Crystal & Symmetry & Case & Method & Remark & Result \\
\hline
LaZr7Si4 & Immm & close pair & mBEEF & - & density of states N(E) averaged over approximately EF ± 0.4 eV 0.729 states/eV per atom \\
BaAgBi & P4/nmm & Au substituting for Ag, 1 in 8 & DFT (r2SCAN) & - & lattice constant a 5.071 angstrom; length of lattice vector c 7.751 angstrom; doped-site bond distance d_avg, averaged over the 4 nearest neighbours 3.038 angstrom; volume change per atom 0.025 % \\
CdHg4STe4 & Imm2 & (100) surface, 9.0 Å film & TASK & - & calculated band gap 1.4 eV \\
Y2TeS & R3m & - & DFT (PBEsol) & - & c13 62.75 GPa; c33 146.8 GPa; c44 69.50 GPa; VRH Poisson's ratio 0.250; vL (polycrystal) 5.068 km/s; isotropic aggregate VS 2.926 km/s \\
Cs2MgCdP2 & P-4m2 & neutral Cs interstitial, 24-atom cell & hybrid DFT (HSE06) & - & calculated widest band gap in the vicinity of the Fermi level 1.681 eV; calculated energy gap between occupied and unoccupied states 0.000 eV \\
InAl2NP2 (100) & Imm2 & 9.4 Å film & DFT-LDA & doubtful: it includes the strain energy of another functional's geometry & surface energy per unit area 1.1 J/m^2 \\
CaRuSn & P4/nmm & (100) surface, 9.0 Å film & TASK & - & work function 3.1 eV \\
Mn4CuAl5 & P4/mmm & neutral Mn vacancy (site 2 of 2), 40-atom cell, from the pure elements & r2SCAN+rVV10 & doubtful: it includes the strain energy of another functional's geometry & energy of formation 1.4 eV \\